Calculated properties

Q: What does r2SCAN give for W$_{2}$Bi$_{3}$AsO$_{12}$ [P1]?
A: The shear modulus is 42 GPa and the Young's modulus is 101 GPa.

Task: estimate the r2SCAN result for Pd$_{2}$CaP$_{2}$ [I4/mmm].
Answer: shear modulus 51 GPa and Young's modulus 135 GPa

Task: estimate the r2SCAN result for PtSr$_{4}$O$_{6}$ [R$\bar{3}$c].
Answer: shear modulus 55 GPa and Young's modulus 140 GPa

Task: estimate the PBEsol result for Sc$_{4}$TlSe$_{3}$ [P6$_{3}$/mmc].
Answer: shear modulus 41 GPa and Young's modulus 105 GPa